PBE gives a (010)-oriented surface of InSc3N4 (C2/m) (8.1 Å slab) a surface energy per unit area of 2.35 J m-2. LDA gives a sheet of InS (P6_3/mmc) (4 ML) an E_vac − E_CBM of 5.19 eV. PBE predicts that a (010)-oriented surface of NiPdSi2 (P2_1/m) (6.8 Å slab) has a mean nearest-neighbour distance of 2.291 Å, a film thickness (nucleus to nucleus) of 4.981 Å and a minimum nearest-neighbour distance of 2.215 Å. PW91 gives the (010) surface of CoAg2Cu (C2/m) (8.0 Å film) a theoretical VBM–CBM gap of 0.00 eV. HSE06 predicts that AlInScN3 (P-3m1) has a theoretical widest band gap in the vicinity of the Fermi level of 2.873 eV and a theoretical E_LUMO − E_HOMO of 2.873 eV. HSE06@PBE predicts that a neutral Cd vacancy (next to 2 S and 2 Se) in Cd3S2Se (Imm2) (30-atom cell) has a theoretical widest band gap in the vicinity of the Fermi level of 1.893 eV and a theoretical E_LUMO − E_HOMO of 1.893 eV. PBE gives body-centered tetragonal In (remark: doubtful: the k-mesh, or the interpolation on it, may be too coarse) a lattice parameter along the a axis of 3.472 Å, a c-axis lattice parameter of 4.561 Å and a mean nearest-neighbour distance of 3.351 Å. When it is measured, a = 3.25, c = 4.95 Å (A6, body-centred tetragonal cell). PBEsol gives Sn incorporated on the Al sublattice (next to 1 As and 3 P) in Al2PAs (R3m) (on 1 of 14 sublattice sites) a ΔE_sub of 1.80 eV. vdW-DF-cx gives a (0001)-oriented surface of Sn3Sc (P6_3/mmc) (5.6 Å slab) (remark: doubtful: it includes the strain energy of another functional's geometry) a surface energy per unit area of 0.61 J m-2. PBEsol gives a (11-20) film of ScBC (about 7 Å thick, with Hf for the outermost Sc) a N(E) within ~0.2 eV of E_F of 0.258 states/eV per atom. PBE predicts that a (010) film of Li2Ga (about 9 Å thick, with Cd for the outermost Li) (remark: doubtful) has a N(E) within ~0.2 eV of E_F of 0.459 states/eV per atom. SevenNet-0 (machine-learned potential) gives a neutral O vacancy (1-fold site) in tetragonal PbTiO3 (P4mm) (30-atom cell, from the pure elements) a formation energy E_f of 4.85 eV.